[PBEsol] Pd2 V1 (space group No. 63): crystal density = 10.45 g/cm^3, mean nearest-neighbour (NN) spacing = 2.640 angstrom, lattice parameter a = 8.173 angstrom, b = 4.643 angstrom, cell parameter along the c axis = 4.416 angstrom, mean bond length between the Pd site and its 12 nearest neighbours = 2.706 angstrom
[HSE06+D3] Sb2Se3 (space group P-3m1): crystal density = 5.763 g/cm^3, mean nearest-neighbour (NN) spacing = 2.812 angstrom, lattice parameter a = 4.000 angstrom, cell parameter along the c axis = 9.988 angstrom, average distance from the Se site to its first coordination shell = 2.872 angstrom [experiment: Sb2Se3 (orthorhombic, Pnma): density = 5.84 g/cm³]
[r2SCAN] NbW2Mo2C5 (space group P3m1): crystal density = 11.16 g/cm^3, mean nearest-neighbour (NN) spacing = 2.193 angstrom, lattice parameter a = 2.935 angstrom, cell parameter along the c axis = 14.20 angstrom, mean bond length between the Nb site and its 6 nearest neighbours = 2.271 angstrom
[r2SCAN] Mg6TeS5 (space group Cm): crystal density = 2.473 g/cm^3, mean nearest-neighbour (NN) spacing = 2.474 angstrom, lattice parameter a = 7.083 angstrom, b = 12.30 angstrom, cell parameter along the c axis = 7.078 angstrom, ∠(a, c) of the conventional cell = 109.2 °